DFT results

1. tetragonal CuAu2TaTe4 (copper gold tantalum telluride) (space group P-42c, no. 112): derived from AMSET without the carriers' screening of phonons (r2SCAN's bands fitted to HSE06's, with spin-orbit coupling), and from the phonons' Boltzmann equation (r2SCAN) figure of merit zT at 600 K and optimal electron doping, with κ_l scaled from its 300 K value 0.54